Calculated properties

| compound | space group | case | functional | remark | result |
|---|---|---|---|---|---|
| N vacancy near the Si3N4/Al0.25Ga0.75N interface, polar faces of Al0.25Ga0.75N | - | 3.9 Å into the Al0.25Ga0.75N from interface 1, the metal face, (0001), of Al0.25Ga0.75N against Si3N4, total charge +2, reaction: H in the N vacancy → the vacancy + H on a nearby anion | HISS + transition-state theory with a kT/h prefactor | one path at one site in one model; the products have a lower arrangement; not checked against measurements | log10 of the zero-point-corrected reverse rate per second (at 125 °C) 2.6; log10 of the zero-point-corrected reverse rate per second (at 400 °C) 7.1 |
| LiPtGa2 | Fm-3m | - | r²SCAN + spin-orbit coupling + Boltzmann transport | the same calculation in r2SCAN missed its lab check | phonon-limited resistivity at 295 K 12.3 μΩ cm; phonon-limited resistivity at 373 K 15.7 μΩ cm; phonon-limited resistivity at 673 K 28.8 μΩ cm |
| one added water molecule (whole or as two hydroxyls) in amorphous In-Ga-Zn oxide (In:Ga:Zn = 1:3:2) | - | charge 0, as two hydroxyls, with O bonded to Zn at 1.94 Å, In at 2.14 Å, Zn at 2.39 Å, and O bonded to Zn at 2.04 Å, In at 2.18 Å, In at 2.42 Å | r2SCAN | a learned potential made the glass | highest harmonic wavenumber of the defect's atoms, with the host held 2874 cm-1; mean Bader charge of that O -1.31 e |
| the reaction Al(N(CH3)2)2* + TiI4* → Al(N(CH3)2)2I* + TiI3* on Al-terminated Al3Ti(110) | - | - | RPBE//rev-vdW-DF2 | this method puts whole depositions too far uphill | reaction energy (each species adsorbed separately) -0.14 eV |
| bixbyite indium oxide | - | substitutional zirconium on the indium site, substitutional on Wyckoff letter d (multiplicity 24), surrounded by 6 oxygen atoms averaging 2.19 Å away | DD-RSH-CAM | a further charge may be stable; this method missed its lab check | highest stable charge 1 e; lowest stable charge 0.00 e |
| breakdown of CH2NC already adsorbed on copper (111) into CH2* and CN* | - | - | RPBE//rev-vdW-DF2 | - | activation barrier from the adsorbed reactant 1.47 eV |
| silicon (001) (clean, 2x1 reconstruction) | - | gain peak (mostly the Si-H stretch of SiH bonded to three Si) in the infrared difference spectrum (after less before, reacting groups only, field normal to the surface, 20 cm-1 line width) of the step NH3(g) → NH2* + H* (at the two atoms of one dimer (bare Si and bare Si)), computational cell 2.4 nm² in area | r²SCAN+rVV10 | not checked against measurements; this method's intensities are noisy on Si and Ge, and weak ones by twofold or more; the product may have lower forms | infrared intensity gained (per cell, as that of one line of the same height) 14 km/mol |
| non-crystalline In–Ga–Zn oxide with [In]:[Ga]:[Zn] = 2:1:2 | - | Ga atom (with a share of the trapped electrons; neighbours O at 1.86, 1.91 and 1.91 Å; nearest metal Ga at 2.57 Å; 1.65 Å from the defect) at an O vacancy (charge 0; the missing O was bonded to 2 Ga and 1 Zn; nearest metals Ga at 1.4 Å, Ga at 1.7 Å, Zn at 2.0 Å, Zn at 3.0 Å and In at 3.2 Å) | LAK on r²SCAN geometries | such values missed their lab check; a learned potential made the glass | quadrupole coupling C_Q of ⁷¹Ga 14.0 MHz; field-gradient asymmetry η 0.71 |
| amorphous phase of HfSiO4 | - | reaction Si-O + H2O → Si-OH + H-O of one molecule with one Si-O bond, at one 1.65 Å bond picked for a low transition state, with the attacked Si bonded to 4 O, and the leaving O to 1 Si and 2 Hf at angles of 102° and 127° to the bond, before the molecule comes | r²SCAN+rVV10 | a learned potential made the glass | Bader charge of the attacked Si 3.24 e; Bader charge of the leaving O -1.50 e |
| an N vacancy near the interface of Al2O3 on GaN(0001) | - | 0.9 Å into the GaN from interface 2, the N face, (000-1), of GaN against Al2O3, at a site bonded to 1 Al + 3 Ga | r2SCAN | one site in one model; not converged with the cell's size; the same calculation in HSE06 missed its lab check | transition level above valence band of GaN (+3/+1) 0.21 eV |
| bare Pt(111) | - | one impact of a neutral 14.3 eV Xe atom, incident at 45° from the normal, on a line that passes 1.63 Å from Pt at the top and 1.95 Å from Pt at the top, slab at 0 K, depths below the host's highest atom, negative above it | r²SCAN molecular dynamics | one trajectory, not a mean | kinetic energy of the slab (at 1.3 fs) 0.00 eV; kinetic energy of the slab (at 16.5 fs) 0.00 eV; kinetic energy of the slab (at 30.6 fs) 0.00 eV; kinetic energy of the slab (at 44.7 fs) 0.00 eV; kinetic energy of the slab (at 59 fs) 0.00 eV; kinetic energy of the slab (at 73.5 fs) 0.04 eV |
| single Li atom on free-standing graphene with a six-atom vacancy (one ring removed) whose 6 edge atoms are each terminated by one H | - | - | rev-vdW-DF2 on r²SCAN+rVV10 geometries | the same calculation in r2SCAN+rVV10 missed its lab check | energy relative to the free atom (at the transition state for passing through) -0.07 eV; energy relative to an adatom on the pristine sheet (at the transition state for passing through) 1.24 eV |
| Ru (0001), bare | - | reaction [C4H9S]* + AlCl3 → Cl* + [C4H9S]AlCl2* at a full inhibitor layer of butanethiol (bound by BuSH → C4H9S* + ½ H2; 5.7 per nm²), less one molecule per cell,, 1.57 nm² of surface per supercell | r²SCAN+rVV10 | an unconfirmed saddle | reacting Al-S distance at the transition state 2.36 Å; reacting Al-Cl distance at the transition state 2.96 Å; reacting Cl-Ru distance at the transition state 2.60 Å |
| near-interface Zn vacancy with 2 added H in an amorphous HfO2/amorphous InGaZn4O7 stack | - | 2.2 Å deep in a-InGaZn4O7, measured from interface 1 | r2SCAN | one site in one model; the passivant doesn't stay bonded at the defect; the defect moves or rebonds away from this site; this method missed its lab check | O-H bond length (charge state +3) 0.980 Å; harmonic O-H stretch wavenumber (charge state +3) 3491 cm-1; anharmonic O-H stretch wavenumber (charge state +3) 3271 cm-1; harmonic O-D stretch wavenumber (charge state +3) 2542 cm-1; anharmonic O-D stretch wavenumber (charge state +3) 2425 cm-1 |
| m-hafnium oxide | - | substitutional titanium on the hafnium site, overall spin moment 0 μB when the defect charge is 0, 1 μB when it is -1 | r2SCAN | the host also self-traps holes; such barriers missed their lab check, and real ones can be far lower | classical capture barrier from the configuration-coordinate curves (hole capture at charge -1) 1.92 eV; Marcus capture barrier (hole capture at charge -1) 1.61 eV |
| LiCo6Ge6 | P6/mmm | r²SCAN geometry | HSE06 + Boltzmann transport with a constant mean free path | the same calculation in r2SCAN missed its lab check; the mean Hall coefficient's sign depends on the scattering that is assumed; so anisotropic that a polycrystal's value can lie far from the mean | ordinary weak-field Hall coefficient at 295 K (negative if electron-like) (field along a) 1.75 ×10⁻¹⁰ m³/C; ordinary weak-field Hall coefficient at 295 K (negative if electron-like) (field along c) -5.09 ×10⁻¹⁰ m³/C; ordinary weak-field Hall coefficient at 295 K (negative if electron-like) (averaged over directions) -0.528 ×10⁻¹⁰ m³/C |
| RuAl2 | Fddd | - | r²SCAN+rVV10//rev-vdW-DF2 | - | energy of formation -0.76 eV/atom |
| W (110), bare | - | reaction Hacac → C5H7O2* + H* (by C-H scission; Hacac = acetylacetone (enol)), in-plane cell area 1.13 nm², pressure of the gas 10 Pa | transition-state theory on rev-vdW-DF2//r²SCAN+rVV10 | this method missed its lab check on sticking probabilities | Arrhenius activation energy of the reaction from the adsorbed state (250 °C) 0.09 eV; log10 of the rate constant of the reaction from the adsorbed state in s⁻¹ (250 °C) 12.3; log10 of the reverse rate constant in s⁻¹ (250 °C) 5.7; log10 of the reaction probability per collision (250 °C) 0.0 |
| cubic Sc2O3 | Ia-3 | interstitial H, charge +1, C1 symmetry, local vibrational mode: the 2nd highest of 3, a bend or wag of H across its bond to O | r2SCAN | - | isotope shift of the harmonic wavenumber (D in place of the defect's H) -294.9 cm-1; harmonic H/D wavenumber ratio (D in place of the defect's H) 1.367 |
| germanium (Ge) | - | substitutional chromium, most stable configuration of each charge state | HSE06 | a doubtful electronic state | lowest principal value of the elastic dipole (positive if it expands the crystal) (charge -2, Fermi level at the valence band top) -0.6 eV; middle principal value of the elastic dipole (positive if it expands the crystal) (charge -2, Fermi level at the valence band top) 5.9 eV; highest principal value of the elastic dipole (positive if it expands the crystal) (charge -2, Fermi level at the valence band top) 5.9 eV |
| gaseous RuH(CO) | - | name: carbonylhydridoruthenium | ωB97M-V//ωB97X-D3(BJ) | not checked against measurements; a ground state's spin is unsure | adiabatic electron affinity 1.01 eV; anion vertical detachment energy 1.93 eV |
| 2L-WSe2 on 1L-MoSe2 (AbA CaC AcA stacking, lettered from the bottom) | - | stacking listed bottom to top, anions in uppercase, layers strained to a common in-plane lattice constant | rev-vdW-DF2 with spin-orbit coupling | not checked against measurements | valence band maximum relative to the vacuum above (at K) -5.091 eV; share of the valence band maximum on layer 1 from the bottom 0.00 %; share of the valence band maximum on layer 2 from the bottom 2 %; share of the valence band maximum on layer 3 from the bottom 98 %; conduction band minimum relative to the vacuum above (at 0.56 of the way from Γ to K) -4.090 eV; share of the conduction band minimum on layer 1 from the bottom 40 % |
| Al interstitial in a-HfO2 | - | q = +1, midgap Fermi level, mean over the most stable site in each supercell | DD-PBE0 on r²SCAN geometries | not checked against measurements; a learned potential made the glass; charge or spin leaves the guest in some cells; the glass settled further in some cells | solution energy (against a free Al atom) -4.45 eV |
| isolated neutral Cu–Ir atom pair | - | lowest-energy electronic solution found, head-on encounter, energy as E_CM | scalar-relativistic r²SCAN | not checked against measurements | distance of closest approach (at 300 eV) 0.870 Å; distance of closest approach (at 1000 eV) 0.655 Å; distance of closest approach (at 3000 eV) 0.4823 Å |